First-principles data

With HSE06-D3(BJ)//r2SCAN+rVV10, we obtain for the reaction O-WCl4* + AlMe3 → O-WMeCl3* + AlMe2Cl (ligand swap with a co-reactant; following O-H* + WCl5 → O-WCl4* + HCl; the grafted W is bonded to one O and one OH of the surface) on alpha-cristobalite SiO₂ (101) surface, single silanol coverage 4.9 /nm² (cell cross-section 1.63 nm² parallel to the surface) (remark: not checked against measurements) an E_a from the adsorbed state of -0.01 eV, a saddle-point energy relative to the separated reactants of -1.21 eV, a ΔE‡_rev (adsorbed products) of 0.88 eV and an overall activation energy, largest rise from any state to a later one, with desorption included of 1.30 eV. With ωB97M-V//r2SCAN+rVV10 with a CCSD(T) cluster correction, we obtain for the reaction SiCl2(g) + Cl* → SiCl3* (insertion in a surface bond) at a surface Si atom on Cl-terminated Si(001)-(2×1) under +1.5% in-plane strain (cell cross-section 2.44 nm² parallel to the surface) (remark: not checked against measurements) an E_a from the adsorbed state of 0.51 eV, a saddle-point energy relative to the separated reactants of 0.22 eV, an energy barrier of the reverse step of 1.94 eV and an overall activation energy, largest rise from any state to a later one of 0.51 eV.